Calculated properties

| crystal | system | method | remark | log10 of the forward rate constant from the adsorbed state (s⁻¹) at 250 °C |
|---|---|---|---|---|
| bare Ru(0001) | reaction Hf(NMe2)4 → C8H23HfN4* + H* (by C-H scission; Hf(NMe2)4 = tetrakis(dimethylamido)hafnium) at a full inhibitor layer of butyltrihydroxysilane (bound by Si(nBu)(OH)3 → SiC4H11O3* + ½ H2; 5.1 per nm²), 1.57 nm² cell, gas at 10 Pa | transition-state theory on optB88-vdW//r2SCAN+rVV10 | not checked against measurements; from a constrained structure, not a true saddle; with estimated vibrations | -59.1 |